HfZr$_4$Nb$_2$N$_7$ (hafnium zirconium niobium nitride) in C2/m was studied in TPSS (remark: doubtful: it includes the strain energy of another functional's geometry), where its formation energy equals -1.61 eV per atom.
AuAgSn2 in P-3m1 was studied in GGA-PBE (remark: doubtful: it includes the strain energy of another functional's geometry), where its formation energy equals -0.03 eV per atom.